Crystal  Symmetry  System  Method  ΔE_f [eV per atom]
Be8Ni5Mn3  I4/mmm, No. 139  -  r2SCAN+rVV10  -0.3
Re4B3  Pnma, No. 62  -  r²SCAN  0.0
NiCa2H5  Pmn21, No. 31  -  r²SCAN  -0.5
Sn5GaMn6Sc  P6mm, No. 183  -  r²SCAN  -0.1
Al2Mn2LaB  P4/mmm, No. 123  ISPIN = 1  GGA-PBE  -0.3
FeSbSe3  R3m, No. 160  -  r2SCAN+rVV10  -0.2
K2NaGaP2  Ibam  -  GGA-PBE  -0.5
Mg2VO3  C2/m  -  r²SCAN  -2.7
GdNa3O3  Pm-3m, No. 221  -  HSE  -2.1
Ba3P14  P-1, No. 2  -  r2SCAN+rVV10  -0.5
Ta3MoCN3  Imm2  -  r2SCAN+rVV10  -1.1
MnLuCaGe2  Cmcm, No. 63  -  r²SCAN  -0.7
SrMn(PO4)2  C2/m  -  r2SCAN+U  -2.6
GaRh3  P63/mmc, No. 194  -  GGA-PBE  -0.3
Fe2Na3O4  C2/c, No. 15  -  r²SCAN  -1.6
HgTl2F6  F-43m, No. 216  -  r²SCAN  -1.8